Simulation summary

Mg2Ni3P (R-3m), (10-11) surface, nonmagnetic calculation by r2SCAN -> surface formation energy 1.55 J m⁻²
Zr3GeO8 (I-42m) by r2SCAN (on a learned potential's structures, which DFT didn't relax again where its forces were small, with any size correction from that potential's own relaxations) -> hydrogen interstitial migration energy for three-dimensional diffusion 0.999 eV